DFT results

formula, symmetry, case, theory, remark, result, expt.
A-type Y2O3, P-3m1, "Sc substituting for Y, 1 in 18", DFT-HSE06, -, theoretical width of the largest electronic gap close to EF 5.746 eV; theoretical energy separation between the highest filled and lowest empty states 5.746 eV, undoped Y2O3 (Ia-3): band gap 5.6 eV (approximate)
TiVO4, #119, "(100) slab, 3.7 Å slab", CHGNet 0.3.0 (machine-learned potential), -, γ_surf 0.36 J m⁻², -
Pt5NiSi3, #38, "(010) slab, 11.3 Å slab", DFT-PBE, -, electronic density of states near the Fermi level (within about 0.2 eV) 0.272 states/eV per atom, -
NbMo, #65, "(010) slab, 13.8 Å slab", PET-OMat-S (machine-learned potential), -, γ_surf 2.38 J m⁻², -
PdAu3, I4/mmm, -, LDA (VWN), -, electronic density of states near the Fermi level (within about 0.2 eV) 0.327 states/eV per atom; avg. Fermi velocity vF 9.163 10⁵ m/s, -
L21 Ni2MgSn, -, "(110) slab, 6.5 Å slab", PBE+rVV10L, -, electronic density of states near the Fermi level (within about 0.2 eV) 0.597 states/eV per atom, -
Li2AuGa, #216, "aluminum at the gallium position (Al_Ga), 1-in-8 replacement", DFT-PBEsol, -, electronic density of states near the Fermi level (within about 0.4 eV) 0.302 states/eV per atom, -
MoGeSi, #31, -, WC, -, electronic density of states near the Fermi level (within about 0.4 eV) 0.130 states/eV per atom, -
InGa2AlO6, #8, -, DFT-PBEsol, -, hole eff. mass (directional harmonic avg.) 2.842 mₑ, -
Cd2NF, R-3m, "(11-20) surface, 6.9 Å film", AM05, -, γ_surf 1.09 J m⁻², -
TiSnSe4, #164, -, r2SCAN+rVV10, -, electronic density of states near the Fermi level (within about 0.4 eV) 0.198 states/eV per atom, -
NbWS3Se, #156, -, optB88-vdW, -, electronic density of states near the Fermi level (within about 0.4 eV) 0.376 states/eV per atom, -
Sn5SiGe6, #156, "antimony at the tin position (Sb_Sn) (site 4 of 5), Sb doping level: 6.67%", rSCAN, -, theoretical energy separation between the highest filled and lowest empty states 0.000 eV, -
Sn2Pt2S7Se, #8, "two-dimensional structure, 2-layer-thick film", DFT-PBEsol, doubtful, electron affinity χ 5.07 eV, -
WHfS2Se2, #156, -, rev-vdW-DF2, -, electronic density of states near the Fermi level (within about 0.4 eV) 0.199 states/eV per atom, -
GeSb2Te4, R-3m, -, DFT-PBEsol, -, ΔEf -0.01 eV per atom, "formation enthalpy -79.14 kJ/mol (layered tetradymite-like, 298 K, silver-saturated, extrapolated from 455-505 K, EMF of galvanic cells)"
ScN, I4/mmm, "O substituting for N, under -3% of biaxial strain in the (001) plane, 1 in 16", DFT-PBE, -, "a 3.094 Å; c 4.595 Å; ⟨dNN⟩ (dopant site, 6-fold coordination) 2.259 Å; relative variation of the volume per atom -0.122 %", -
ScGaN2, R-3m, "(11-20) surface, 9.3 Å film", MACE-MPA-0 (machine-learned potential), -, γ_surf 1.84 J m⁻², -
anti-NiAs-type niobium mononitride, -, "(10-10) slab, 5.1 Å slab", DFT-r2SCAN, -, work function 3.62 eV, NbN (phase not stated): work function 3.92 eV
Nb3S3TeSe2, -, two-dimensional structure, DFT-PBE, "doubtful: the average over energy may be far from the value at the Fermi level itself, and can even change the other way", electronic density of states near the Fermi level (within about 0.4 eV) 0.715 states/eV per atom, -
In2GaAl2P5, #160, -, DFT (LDA), -, effective mass of electrons 0.12 mₑ, -
Cd2Zn3S4Te, #160, "(11-20) slab, 8.1 Å slab", revPBE+D3, -, theoretical minimum direct band gap 1.778 eV, -
hexagonal tantalum disilicide, -, "(0001) slab, 6.6 Å slab", DFT (LDA), -, electronic density of states near the Fermi level (within about 0.2 eV) 0.832 states/eV per atom, -
W2AlN, P63/mmc, -, DFT-PBEsol, -, electronic density of states near the Fermi level (within about 0.2 eV) 0.510 states/eV per atom, -
Al3BAs4, R3m, -, DFT-r2SCAN, -, a 3.869 Å; c 38.29 Å, -
GeSc2Se2Te2, R3m, "neutral Se-on-Ge antisite, 28-atom cell", rVV10, -, electronic density of states near the Fermi level (within about 0.4 eV) 0.256 states/eV per atom, -
RhGe, Pnma, -, DFT-PBE, -, electronic density of states near the Fermi level (within about 0.2 eV) 0.491 states/eV per atom, -
LiAuO, #139, "(100) slab, 4.6 Å slab", PBE+D3(BJ)+SOC, -, theoretical band gap 0.00 eV, -
Ge3Si, P3m1, "Mn substituting for Si, 1 in 9", DFT-PBE, "doubtful: the moment doesn't fit the electron count, so bands are partly filled on this k-mesh", cell spin magnetic moment 3.5 μB; largest single-site spin moment (m_max) 3.333 μB, -
Sc2InAlGaN5, #8, -, DFT-PBE, -, mean Al–neighbor distance (5 nearest neighbors) 2.114 Å; mean Ga–neighbor distance (5 nearest neighbors) 2.109 Å, -
GaAl3As4, Cc, -, PBE+D3(BJ), -, hole eff. mass (directional harmonic avg.) 0.195 mₑ, -
bcc iron, #229, "(001) slab, 4.2 Å slab", DFT-PBE, -, magnetization M 2.78 μB per atom, -